When ScHfCu2 [P4/mmm] is calculated with PBEsol, the a-axis length is 3.197 Å, the lattice parameter c is 6.450 Å, the mass per unit volume is 8.830 g cm⁻³, the average nearest-neighbor distance is 2.762 Å and the average nearest-neighbor distance around Cu (CN = 14) is 2.961 Å.

When CaAg(0 1 0) [Cmcm, No. 63] (d_slab = 22.8 Å) is calculated with LDA, the WF is 1.91 eV.